## amorphous Si3N4 film surface with NH2 and NH site densities of 4.3 and 4.3 nm⁻², respectively, reaction [C2H4S2]H* + Ru(EtCp)2 → [C2H4S2]Ru(EtCp)* + EtCpH (Ru(EtCp)2 = bis(ethylcyclopentadienyl)ruthenium) at a full inhibitor layer of 1,2-ethanedithiol (bound by ethanedithiol + NH2* → C2H5S2* + NH3; 3.4 per nm²), less one molecule per cell,, 10 Pa gas pressure, 1.16 nm² cell
transition-state theory on optB88-vdW//r2SCAN+rVV10 results
remark: not checked against measurements; a lower path may exist; its edge-sharing tetrahedra may be unusually reactive; one patch of a glass that a learned potential made; the reference layer relaxed to a lower form; the slab has a lower form; with estimated vibrations
Arrhenius activation energy of the surface reaction starting from the adsorbed state at 250 °C: 1.53 eV
log10[k(250 °C)/s⁻¹] for the adsorbed precursor state reacting: -0.9
log10 of the reverse rate constant in s⁻¹ at 250 °C: 4.0
log10 of the gross forward rate per site in s⁻¹ at 250 °C, not corrected for the reverse reaction: -5.5

## chlorinated monoclinic HfO2(-111) surface with 2.3 terminal and 6.9 bridging Cl atoms per nm², reaction Ru(dmbd)(CO)3 → Ru(dmbd)(CO)2* + CO (Ru(dmbd)(CO)3 = tricarbonyl(2,3-dimethylbutadiene)ruthenium), simulation cell cross-section 1.31 nm²
r2SCAN+rVV10 results
remark: includes the strain of a crowded layer
d(Ru–Cl) of the new bond in the product: 2.63 Å

## W(110) surface covered by half a monolayer of oxygen on triply coordinated sites in a (2×1) pattern, MoCl5 adsorbed on a full inhibitor layer of butanethiol (bound by BuSH → C4H9S* + ½ H2; 5.3 per nm²), 10 Pa gas pressure, 1.70 nm² cell
transition-state theory on r2SCAN+rVV10 results
remark: not checked against measurements; each molecule is taken to wait as the bound ion; the adsorbed precursor is ionized, so this holds only at about one per cell; with estimated vibrations
common logarithm of the fraction of sites occupied by the intact molecule at equilibrium at 400 °C, disregarding reactions: -2.7

## TiN (100), bare, reaction Ru(cymene)(chd) → Ru(cymene)* + chd* (Ru(cymene)(chd) = (1,3-cyclohexadiene)(p-cymene)ruthenium) at a full inhibitor layer of butanethiol (bound by BuSH → C4H9S* + ½ H2; 5.6 per nm²), less one molecule per cell,, 10 Pa gas pressure, 1.78 nm² cell
transition-state theory on r2SCAN+rVV10 results
remark: not checked against measurements; from a constrained structure, not a true saddle; the final products' energy is unknown; the reference layer relaxed to a lower form; with estimated vibrations
log10 of the net turnover frequency in s⁻¹ at 150 °C, neglecting competing reactions: -98.1
log10 of the net turnover frequency in s⁻¹ at 250 °C, neglecting competing reactions: -79.8
log10 of the net turnover frequency in s⁻¹ at 350 °C, neglecting competing reactions: -67.4

## Mo(110) surface covered by half a monolayer of oxygen on triply coordinated sites in a (2×1) pattern, reaction Ru(tmm)(CO)3 → RuC6H6O2* + CO* (Ru(tmm)(CO)3 = tricarbonyl(trimethylenemethane)ruthenium) at a full inhibitor layer of aniline (bound by aniline → C6H6N* + ½ H2; 3.9 per nm²), simulation cell cross-section 1.82 nm²
r2SCAN+rVV10 results
remark: not checked against measurements; a higher saddle may lie on the way; from a constrained structure, not a true saddle; the inhibitors move aside, over an unknown barrier
TS energy relative to separated reactants: 2.59 eV
activation barrier from the adsorbed state: 3.06 eV
inhibitor-induced shift in transition-state energy (inhibited minus uninhibited surface, each at its best site): 3.05 eV

## bare Ru(0001) slab, reaction Ru(tmm)(CO)3 → C7H5O3Ru* + H* (by C-H scission; Ru(tmm)(CO)3 = tricarbonyl(trimethylenemethane)ruthenium) at a full inhibitor layer of acetone (bound by acetone → C3H5O* + ½ H2; 4.4 per nm²), less one molecule per cell,, 10 Pa gas pressure, 1.57 nm² cell
transition-state theory on optB88-vdW//r2SCAN+rVV10 results
remark: not checked against measurements; a lower path may exist; an unconfirmed saddle; no path to this product was searched; the inhibitors move aside, over an unknown barrier; with estimated vibrations
log10 of the net turnover frequency in s⁻¹ at 150 °C, neglecting competing reactions: -0.8
log10 of the net turnover frequency in s⁻¹ at 250 °C, neglecting competing reactions: -0.9
log10 of the net turnover frequency in s⁻¹ at 350 °C, neglecting competing reactions: -0.9

## Si(110) slab with one H adsorbed on each Si atom of the top layer, reaction RuCp2 → Ru(C5H5)* + C5H5* (opening one of the surface's Si-Si bonds; RuCp2 = bis(cyclopentadienyl)ruthenium), simulation cell cross-section 1.25 nm²
rev-vdW-DF2//r2SCAN+rVV10 results
remark: not checked against measurements; the product isn't quite the equation's
reaction energy before product desorption, relative to the separated reactants: 0.80 eV

## a-SiO2 with an OH site density of 4.1 sites/nm², (cyclopentadienyl)tris(dimethylamido)hafnium adsorbed on a full inhibitor layer of CF3COOH (bound by CF3COOH + OH* → C2O2F3* + H2O; 3.4 per nm²), less one molecule per cell,, simulation cell cross-section 1.45 nm²
transition-state theory on ωB97M-V//r2SCAN+rVV10 results
remark: not checked against measurements; one patch of a glass that a learned potential made; the slab has a lower form; with estimated vibrations
activation energy for molecular desorption from the Arrhenius equation at 250 °C: 0.78 eV
decadic logarithm of the molecular desorption rate constant in s⁻¹ at 150 °C: 9.8
decadic logarithm of the molecular desorption rate constant in s⁻¹ at 250 °C: 11.6
decadic logarithm of the molecular desorption rate constant in s⁻¹ at 350 °C: 12.8

## bare NiSi(010), in the setting Pnma, whose b is the shortest axis, tetrakis(ethylmethylamido)hafnium adsorbed, 2.26 nm² cell, gas at 10 Pa
transition-state theory on r2SCAN+rVV10 results
remark: not checked against measurements; the slab has a lower form
common logarithm of the fraction of sites occupied by the intact molecule at equilibrium at 250 °C, disregarding reactions: 0.0

## bare Cu(111), reaction C4H11O3Si* + H2 → Si(nBu)(OH)3 + H* at a full inhibitor layer of butyltrihydroxysilane (bound by Si(nBu)(OH)3 → SiC4H11O3* + ½ H2; 5.4 per nm²), 1.48 nm² cell
r2SCAN+rVV10 results
remark: this method missed its lab check on layers' densities and losses; other bonds change too; the reference surface relaxed to a lower form
E(separated products) − E(separated reactants): 1.93 eV
product desorption energy: 1.50 eV

## OH-terminated a-WO3 (4.1 OH/nm²) as a model for tungsten native oxide, MoO2Cl2 adsorbed on a full inhibitor layer of trimethoxy(propyl)silane (bound by Si(nPr)(OMe)3 + H* → SiC5H13O2* + CH4O; 2.0 per nm²), simulation cell cross-section 1.46 nm²
HSE06-D3(BJ)//r2SCAN+rVV10 results
remark: not checked against measurements; one patch of a glass that a learned potential made
molecular adsorption energy, E(surface + molecule) − E(surface) − E(molecule): -0.74 eV

## clean CoSi2(111) surface with Si-Co-Si trilayer termination, reaction MoCl5 → MoCl4* + Cl*, 10 Pa gas pressure, 1.10 nm² cell
transition-state theory on r2SCAN+rVV10 results
remark: this method missed its lab check on sticking probabilities; a lower, reacted state exists
Arrhenius activation energy of the surface reaction starting from the adsorbed state at 250 °C: 0.12 eV
log10 of the prefactor of the reaction from the adsorbed state in s⁻¹ at 250 °C: 12.5
log10[k(250 °C)/s⁻¹] for the adsorbed precursor state reacting: 11.3
log10 of the reverse rate constant in s⁻¹ at 250 °C: 9.7
log10 of the gross forward rate per site in s⁻¹ at 250 °C, not corrected for the reverse reaction: 4.1

## a-MoO3 with 4.1 OH/nm² (Mo native oxide model), reaction Ru(cymene)(chd) → Ru(cymene)* + chd (Ru(cymene)(chd) = (1,3-cyclohexadiene)(p-cymene)ruthenium), 10 Pa gas pressure, 1.46 nm² cell
transition-state theory on r2SCAN+rVV10 results
remark: this method missed its lab check on sticking probabilities; a lower path may exist; an upper limit; from a constrained structure, not a true saddle; its electronic state is in doubt; one patch of a glass that a learned potential made; with estimated vibrations
Arrhenius activation energy of the surface reaction starting from the adsorbed state at 250 °C: 1.64 eV
log10 of the prefactor of the reaction from the adsorbed state in s⁻¹ at 250 °C: 12.6
log10[k(250 °C)/s⁻¹] for the adsorbed precursor state reacting: -3.2
lg of the reactive collision probability at the surface at 250 °C: -4.7

## bare Pt(111) slab, reaction Ru(EtCp)(dmpd) → C14H19Ru* + H* (by C-H scission; Ru(EtCp)(dmpd) = (2,4-dimethylpentadienyl)(ethylcyclopentadienyl)ruthenium), 10 Pa gas pressure, 1.07 nm² cell
transition-state theory on optB88-vdW//r2SCAN+rVV10 results
remark: r2SCAN+rVV10 missed its lab check on sticking probabilities; a higher saddle may lie on the way; crowded by its periodic images; its electronic state is in doubt
log10 of the reverse rate constant in s⁻¹ at 250 °C: 6.1
lg of the reactive collision probability at the surface at 250 °C: 0.0

## bare Co(0001) slab, MoO2Cl2 adsorbed on a full inhibitor layer of butanal (bound by butanal → C4H7O* + ½ H2; 6.1 per nm²), less one molecule per cell,, simulation cell cross-section 1.47 nm²
rev-vdW-DF2//r2SCAN+rVV10 results
remark: not checked against measurements; it binds more strongly between the inhibitors; the reference layer relaxed to a lower form
molecular adsorption energy, E(surface + molecule) − E(surface) − E(molecule): -0.38 eV

## bare cubic TaN(100), distorted, acetylacetone (enol) adsorbed, 10 Pa gas pressure, 1.54 nm² cell
transition-state theory on r2SCAN+rVV10 results
remark: not checked against measurements; a structure isn't fully relaxed; the ideal slab's distortion is peculiar to this cell
common logarithm of the fraction of sites occupied by the intact molecule at equilibrium at 250 °C, disregarding reactions: 0.0